Al-O bond scission in Al(OH)₂(H₂O)-OSi(OH)₃ (Al silicate cluster model) by aqueous HF in the presence of H₃O⁺, route starting with metal binding of the new group, in 1 M pre-associated etchant with 3 extra explicit solvent waters
functional: PBE0-D3(BJ)/SMD//B3LYP-D4
remark: this method missed its lab check; the change with temperature is unreliable; the metal has fewer neighbors than in many solids, so may react far more easily than its film; the metal may hold too few waters; ωB97M-V's barriers on metals are below measured ones; forms with a further bridge, which can be much lower, were left out
log10 of the Eyring rate per bond in s⁻¹ (80 °C, 1 mol/L of preassociated etchant): 3.2

OH⁻-induced rupture of the Si–C bond of Si(OH)₃-CH₂CH₂SiH₃ (a molecular model of SiC or SiCO) in aqueous media, plus 3 explicit H2O, etchant conc. 1 M, proceeding associatively
functional: PBE0-D3(BJ)/SMD//B3LYP-D4
remark: this method missed its lab check; the change with temperature is unreliable
log10 of the Eyring rate per bond in s⁻¹ (80 °C, 1 mol/L of etchant): -9.1

the aqueous cleavage of the Si-N bond of Si(NHSiH3)2(OH)-NHSiH3 (a cluster model of silicon nitride) by OH⁻, 3 further explicit waters, etchant at 1 mol/L, associative path
functional: LC-ωPBE-D3(BJ)/SMD//B3LYP-D4
remark: this method missed its lab check; the change with temperature is unreliable; ωB97M-V's Si-N barriers are far below those from measured etch rates
log10 of the Eyring rate per bond in s⁻¹ (80 °C, 1 mol/L of etchant): 2.6

H₃PO₄ attack on a Si(NH₂)₃-NHCH₃ cluster representing SiCN with Si–N bond rupture in aqueous medium, plus 3 explicit H2O, etchant conc. 1 M, proceeding associatively
functional: PBE0-D3(BJ)/SMD//B3LYP-D4
remark: this method missed its lab check; the change with temperature is unreliable; probably overstates the barrier, as another protonated group would leave first; ωB97M-V's Si-N barriers are far below those from measured etch rates
log10 of the Eyring rate per bond in s⁻¹ (80 °C, 1 mol/L of etchant): 5.6
log10 of the Eyring rate per bond in s⁻¹ (160 °C, 1 mol/L of etchant): 7.1